Computed values

[r²SCAN+rVV10] BeAl2Se4 (space group I-4), (100) surface: surface energy γ = 0.71 J m⁻²
[r2SCAN meta-GGA] Zr8Tc (space group C2/m), (001) surface: surface energy γ = 1.53 J m⁻²
[r2SCAN meta-GGA] Mn3Ni2Cu (space group P-3m1), (11-20) surface: surface energy γ = 1.78 J m⁻²
[r²SCAN+rVV10] Sr2Sn (space group Pnma), (111) surface: surface energy γ = 0.69 J m⁻²
[r2SCAN meta-GGA] Nb9Ge2Sb (space group P-3c1), (20-21) surface: surface energy γ = 2.14 J m⁻²
[r²SCAN+rVV10] SnPo (space group Fm-3m), (211) surface: surface energy γ = 0.43 J m⁻²
[r2SCAN meta-GGA] Ca6Sn2NH (space group Fm-3m), (111) surface: surface energy γ = 0.76 J m⁻²
[r2SCAN meta-GGA] MgCu3 (space group Pm-3m), (100) surface: surface energy γ = 1.33 J m⁻²
[r2SCAN meta-GGA] BeAlCrSe4 (space group Imma), (211) surface (remark: may be polar): surface energy γ = 0.64 J m⁻²
[r²SCAN+rVV10] Cu2S (space group P6_3/mmc), (11-21) surface (remark: perhaps lowered by a distortion): surface energy γ = 0.35 J m⁻²
[r2SCAN meta-GGA] LaHTe (space group P-6m2), (20-21) surface: surface energy γ = 0.81 J m⁻²
[r2SCAN meta-GGA] Zr5Cu4 (space group I4/mmm), (001) surface: surface energy γ = 1.83 J m⁻²
[r2SCAN meta-GGA] Sc6RhN4 (space group I4/mmm), (001) surface: surface energy γ = 1.36 J m⁻²
[r2SCAN meta-GGA] NaMoO2 (space group P-1), (10-1) surface (remark: may be polar): surface energy γ = 1.65 J m⁻²
[r²SCAN+rVV10] TlSn2Br5 (space group I4/mcm), (112) surface: surface energy γ = 0.25 J m⁻²
[r2SCAN meta-GGA] BaGa2SiS6 (space group P1), (110) surface: surface energy γ = 0.46 J m⁻²